Formula, Symmetry, Case, Method, Remark, γ_surf [J/m²]
BaIn2P2, P6_3/mmc, (10-11) surface plane, r²SCAN+rVV10, may be polar, 0.84
Zr4GaN2, P6_3/mmc, (10-12) surface plane, r2SCAN meta-GGA, -, 1.94